First-principles data

With r2SCAN+D4, we obtain for Bi2 Ca1 S4 in R$\bar{3}$m, #166 (remark: doubtful: it includes the strain energy of another functional's geometry) an E$_{f}$ of -1.03 eV atom⁻¹.
Calculations on InSbS2 in R3m with r2SCAN+rVV10 yield an E$_{f}$ of -0.35 eV atom⁻¹.
Calculations on Cu1 Ni8 Pd1 Sn2 in P3m1, #156 with DFT-r2SCAN yield an E$_{f}$ of 0.04 eV atom⁻¹.
Calculations on BaPbTi2O6 in Amm2 with DFT-r2SCAN yield an E$_{f}$ of -3.02 eV atom⁻¹.